Calculated properties

Si3H8* → SiH3SiH2SiH2* + H* on the Si-terminated MnP-type RhSi(011) surface (b < a < c setting) with 12.6 Si nm⁻² preadsorbed, 1.58 nm² cell
functional: rev-vdW-DF2
remark: the search may have missed a lower arrangement of the layer
Si-H distance in the transition state (breaking bond): 1.68 Å
magnitude of the transition state's imaginary frequency (rigid slab): 218 cm-1
net Bader charge on the adsorbate in the transition state: -0.22 e
zero-point correction to the forward barrier: -0.07 eV

the reaction Si3H8* + Cl* → SiH3SiH2SiH2* + HCl* on Si-terminated Mo3Si(110) precovered with 8.9 Cl per nm², 1.35 nm² cell
functional: rev-vdW-DF2
remark: the barrier may be too high, as the path starts above the reactants' lowest state; the layer rearranges into a higher form than its reference, and a lower one may exist
Si-H distance in the transition state (breaking bond): 1.89 Å
H-Cl distance in the transition state (forming bond): 1.45 Å
magnitude of the transition state's imaginary frequency (rigid slab): 550 cm-1
net Bader charge on the adsorbate in the transition state: -0.23 e
zero-point correction to the forward barrier: -0.09 eV